Within r²SCAN, PaSiSe (P4/nmm, no. 129) (remark: the magnetic order is undecided) is found to have a largest atomic magnetic moment of 0.18 Bohr magnetons, a saturation magnetic polarisation Js of 0.00 T, an absolute spin polarisation at the Fermi level of 0.00 % and an energy change from FM to the most stable non-FM ordering of -2 meV per magnetic atom.